Computed values

Formula, System, Method, Remark, Result
bare W(110), "C atom (in CO; bonded to O, and to 3 W of the surface) of reacted W(CO)6 (split into C5O5W (on W) and CO (on W)), coverage 0.88 per nm²", r2SCAN+rVV10, other products may be lower, C–O bond length 1.26 angstrom; smallest r(C–W) to a substrate atom 1.95 angstrom; C-W bond length to surface (max) 2.37 angstrom; Δz above the uppermost heavy atom of the adsorbate-free surface 1.4 angstrom
bare (100) face of TiN, "C atom (in CO; bonded to O, and to Ti of the surface) of the adsorbed product of the step Ru(dmbd)(CO)3 → Ru(dmbd)(CO)2* + CO* (dmbd = 2,3-dimethylbutadiene), surface coverage 0.86 nm⁻²", r2SCAN+rVV10, the product may have lower forms, C–O bond length 1.14 angstrom; bond length between adsorbate C and surface Ti 2.18 angstrom; Δz above the uppermost heavy atom of the adsorbate-free surface 2.1 angstrom
bare monoclinic-phase HfO2 (-111) substrate, "C atom (bonded to O and 2 C, and to O of the surface) of intact adsorbed hexafluoroacetylacetone (enol), surface coverage 0.76 nm⁻²", r2SCAN+rVV10, "at best metastable, as a reacted form is lower", C–O bond length 1.47 angstrom; length of the shortest carbon–carbon bond 1.49 angstrom; maximum C–C bond length 1.55 angstrom; bond length between adsorbate C and surface O 1.37 angstrom; Δz above the uppermost heavy atom of the adsorbate-free surface 1.4 angstrom
gaseous bis(1-dimethylamino-2-methyl-2-propoxo)tin (Sn(dmamp)2), "C atom (bonded to O and 3 C; one of 2 alike), isolated molecule", r2SCAN+rVV10, -, C–O bond length 1.40 angstrom; length of the shortest carbon–carbon bond 1.53 angstrom; maximum C–C bond length 1.54 angstrom